| crystal | symmetry | case | functional | remark | result |
|---|---|---|---|---|---|
| FeCrV$_{2}$ | No. 225 | - | r2SCAN+SOC | doubtful: a missing or small moment may come from starting with too little spin, or none | density of states N(E) averaged over approximately E$_{F}$ ± 0.2 eV 0.356 states/eV per atom |
| C$_{6}$H$_{2}$F$_{4}$O$_{2}$ | No. 14 | +2% biaxial strain in the (010) plane | PET-MAD-S 1.6+D3(BJ) (machine-learned potential) | without LO-TO splitting | ω$_{max}$(Γ) 3431 cm-1 |
| W$_{2}$CaO$_{6}$ | No. 162 | - | DFT (PBEsol) | - | mean atomic volume 12.9 Å³ per atom |
| CdAg$_{2}$SiS$_{3}$Te | No. 8 | +2.4% biaxial strain in the (001) plane, other dimensions held | HSE06 hybrid DFT | - | electron effective mass 0.19 m_e |